DFT results

Sr₂Ni₃PdAs₄ in P-4m2, No. 115 was studied in r2SCAN, where its interband ε2 (0.5 eV) equals 55, its interband ε2 (0.75 eV) equals 48, its interband ε2 (1 eV) equals 34, its interband ε2 (1.25 eV) equals 23, its interband ε2 (1.5 eV) equals 15 and its interband ε2 (2 eV) equals 8.3.
Within r2SCAN+rVV10, RbTlSnS₃ in Cmcm, No. 63 is found to have an energy of formation of -0.80 eV/atom.